Computed values

Au2InGa2 (P63/mmc), neutral Au-on-In antisite, 30-atom cell, from the pure elements
functional: r²SCAN
E_form: 0.87 eV

GeSi13 (R3m), neutral Si vacancy (V_{Si}) (site 2 of 13), 42-atom cell, Si-rich growth conditions
functional: PBE
E_form: 3.47 eV

ordered Hf0.2Ti0.8N (R-3m), neutral H in an interstitial position (H_{i}), 40-atom supercell, referenced to the pure elements
functional: PBEsol
E_form: 1.88 eV

magnesium nickel phosphide Mg2Ni3P (R-3m), neutral P-on-Mg antisite defect (P_{Mg}), 24-atom supercell, referenced to the pure elements
functional: PET-OMAD-S (machine-learned potential)
E_form: 0.75 eV

TiWSi4 (F222), neutral W vacancy, 36-atom cell, from the pure elements
functional: optB86b-vdW
remark: doubtful: it includes the strain energy of another functional's geometry
E_form: 2.41 eV

antifluorite potassium hexachloroplatinate(IV), neutral Pt vacancy (V_{Pt}), 36-atom supercell, referenced to the pure elements
functional: MACE-MPA-0 (machine-learned potential)
E_form: 6.25 eV

hafnium zirconium sulfide Hf2ZrS6, neutral S vacancy (V_{S}) (next to 3 Hf) in a sheet, 27-atom supercell, referenced to the pure elements
functional: PET-OMat-S (machine-learned potential)
E_form: 3.09 eV

aluminium fluoride (Pm-3m), neutral Al vacancy (V_{Al}), 32-atom cell, Al-rich growth conditions
functional: LDA
E_form: 18.52 eV

NaBa6Sc (P-6m2), neutral Sc-on-Ba antisite (site 2 of 2), 24-atom cell, from the pure elements
functional: PBE
E_form: 1.07 eV

β-beryllium oxide, neutral O vacancy (V_{O}), 32-atom cell, O-rich growth conditions
functional: MACE-MPA-0 (machine-learned potential)
E_form: 8.66 eV

sodium lithium aluminum oxide Na3LiAl4O8 (C2), neutral Na vacancy (V_{Na}) (site 2 of 2), 32-atom supercell, referenced to the pure elements
functional: MACE-MPA-0 (machine-learned potential)
E_form: 2.88 eV

lead zirconium titanium oxide Pb3ZrTi2O9 (Pm), neutral Zr-on-Pb antisite defect (Zr_{Pb}) (4-fold site), 30-atom supercell, referenced to the pure elements
functional: revPBE
remark: doubtful: it includes the strain energy of another functional's geometry
E_form: -2.47 eV

gahnite (zinc aluminate), neutral H in an interstitial position (H_{i}), 28-atom supercell, referenced to the pure elements
functional: LDA
remark: doubtful: it includes the strain energy of another functional's geometry
E_form: 2.41 eV

ordered W0.5Mo0.5S2 (P-6m2), neutral Mo vacancy (V_{Mo}), 24-atom supercell, referenced to the pure elements
functional: rev-vdW-DF2
E_form: 6.73 eV

Pt (R-3m), neutral C interstitial, under +2.4% of biaxial strain in the (111) plane, 27-atom cell, from the pure elements
functional: LDA
remark: doubtful
E_form: 1.84 eV

ordered Ta0.5Nb0.5Al3 (P4/mmm), neutral Al vacancy (V_{Al}) (next to 8 Al, 2 Nb and 2 Ta), 32-atom supercell, referenced to the pure elements
functional: PBEsol
remark: doubtful: it includes the strain energy of another functional's geometry
E_form: 2.79 eV